Computed values

At the TM level, a Cd atom occupying a Ga lattice site (site 1 of 4) in Ga₆P₅Sb [Cm, monoclinic] (1 in 18) (remark: doubtful: it includes the strain energy of another functional's geometry) shows an energy of substitution of 1.22 eV. At the PBEsol level, an In atom occupying a Pd lattice site in Pt₂Pd₄B [Fddd, orthorhombic] (1 in 16) shows an energy of substitution of -1.06 eV.